transition-state theory on r2SCAN-D4//PBE0-D3(BJ) run on gas-phase reaction Mo(OEt)6 + H2O → Mo(OH)(OEt)5 + EtOH (remark: not checked against measurements; the barrier from the reactants' complex may be much higher) finished: log10 of the rate per molecule in s⁻¹ under 100 Pa of the co-reactant (200 °C) = -4.5, log10 of the rate per molecule in s⁻¹ under 100 Pa of the co-reactant (300 °C) = -3.4, log10 of the rate per molecule in s⁻¹ under 100 Pa of the co-reactant (400 °C) = -2.7
transition-state theory on r2SCAN+rVV10 run on amorphous Al2O3 with 7.2×10¹⁴ OH/cm², bis(ethylcyclopentadienyl)ruthenium adsorbed on a full inhibitor layer of (dimethylamino)trimethylsilane (bound by SiMe3(NMe2) + H* → SiC3H9* + C2H7N; 2.7 per nm²), A = 1.11 nm² per cell (remark: not checked against measurements; one patch of a glass that a learned potential made; the slab has a lower form; with estimated vibrations) finished: Arrhenius activation energy of molecular desorption (250 °C) = 0.65 eV, log10 of the prefactor of molecular desorption in s⁻¹ (250 °C) = 18.2, log10 of the rate constant of molecular desorption in s⁻¹ (150 °C) = 10.5, log10 of the rate constant of molecular desorption in s⁻¹ (250 °C) = 12.0, log10 of the rate constant of molecular desorption in s⁻¹ (350 °C) = 13.0
optB88-vdW//rev-vdW-DF2 run on CH3CCH on the Sc/Si-terminated ScSi(010) surface (c < a < b setting) (remark: the same calculation in rev-vdW-DF2 missed its lab check) finished: adsorption energy (negative if bound) = -1.80 eV, formation energy (against CH4(g) and H2(g)) = 2.97 eV
RPBE at r2SCAN's lattice run on IGZO in P2/m, monoclinic, substitutional N on the O site paired with the In vacancy, Ga and Zn ordered in rows, charge +2, C1 symmetry, local vibrational mode: the 3rd highest of 3 (remark: its lab check passed, but had no case like this) finished: harmonic wavenumber = 832 cm-1
HSE06 on r2SCAN geometries run on excess Co atom in non-crystalline HfO2, in the 0 charge state, mean over the most stable site of each cell (remark: not checked against measurements; a learned potential made the glass; the glass settled further in some cells) finished: solution energy (against a free Co atom) = -1.38 eV
RPBE ΔSCF on r2SCAN+rVV10 geometries run on bare Ru(0001), C atom (bonded to 3 H and O) of intact adsorbed SiMe3(OMe), coverage 0.99 per nm² (remark: its lab check passed, but had no case like this) finished: core-level C 1s binding energy (from the Fermi level, calibrated to one measured line) = 286.05 eV
PBE0-D3(BJ) on r2SCAN+rVV10 geometries run on organosilicate glass (SiCOH) with CH3/Si = 2/3 (Si27C18O45H54 model), reaction Si-CH3 + NH3 → Si-NH2 + CH4 of one molecule with one Si-CH3 bond, scission of one 1.83 Å bond chosen for its low-lying transition state, with 3 O and 1 C around the attacked silicon and 3 H and 1 Si around the leaving carbon, whose other bonds lie 110°, 110° and 112° from it (remark: the glass is a bond-switching model) finished: calculated gap of the cell at Γ (before the molecule comes) = 7.97 eV, calculated gap of the cell at Γ (with the molecule beside it, before it reacts) = 7.01 eV, calculated gap of the cell at Γ (at the transition state) = 5.89 eV, calculated gap of the cell at Γ (in the product) = 6.83 eV
HSE06 run on monoclinic zirconia, substitutional Cl on the O site, +2 charge state, spin-1/2, at the O site with 3 Zr neighbors at an average distance of 2.09 Å, near-C1 symmetry (remark: this charge is never the stable one) finished: net spin on all the Cl atoms = 0.16 electrons, net spin on all the O atoms = 0.87 electrons, net spin on all the Zr atoms = -0.03 electrons
r2SCAN with semicore states run on a-In-Ga-O (cation ratio In:Ga = 2:1), O atom (bonded to 3 In and 1 Ga at 1.82 to 2.46 Å), non-defective cell, melt-quench realization 1 (remark: such values missed their lab check; a learned potential made the glass) finished: quadrupole coupling C_Q of ¹⁷O = 2.91 MHz
PBEsol run on cobalt disilicide, close-packed ledge of type A, with a fourfold microfacet, on (111)-oriented surfaces, fluorite structure, unreconstructed, terrace ending in a whole Si-Co-Si layer, one layer high, from the vicinal (223) surface with terraces 15.2 Å wide, second lowest-energy edge termination in PBEsol at midway chemical potentials, whose least coordinated atom is Si with 5 neighbours, stoichiometric, for the Co atom with 5 neighbours within 2.76 Å finished: outward displacement from the bulk site (normal to the vicinal surface) = -0.04 Å, mean change in its bond lengths from the bulk = -1.4 %, centre of its occupied d states (relative to the Fermi level) = -1.77 eV
harmonic transition-state theory on optB88-vdW//rev-vdW-DF2 run on dissociation of adsorbed Al(C2H5)F2 into adsorbed AlF2 and C2H5 on the Al-terminated Al3Ti(110) surface (remark: the same calculation in rev-vdW-DF2 missed its lab check on barriers) finished: log10 of the forward rate constant in s⁻¹ (200 °C) = 7.0, log10 of the forward rate constant in s⁻¹ (300 °C) = 7.9, log10 of the forward rate constant in s⁻¹ (400 °C) = 8.6, log10 of the backward rate constant in s⁻¹ (300 °C, per site at unit coverages) = 11.8, log10 of the reaction probability per collision from the gas (300 °C) = 0.0
rev-vdW-DF2 run on loss of one H atom from adsorbed CH2CHC to the surface, forming CHCHC* and H*, on Si-terminated TiSi2 (C54) (111) (remark: not checked against measurements) finished: reaction energy (each species adsorbed separately) = 0.00 eV